crystal; space group; system; method; energy in RPBE above the mixture of its competing phases [meV per atom]
Ta2Ni3CuGa2; Pn-3m; compare: mixture; RPBE against the same mixture relaxed again; 65
YNbCo intermetallic; P4/nmm; compare: mixture; RPBE against the same mixture relaxed again; -2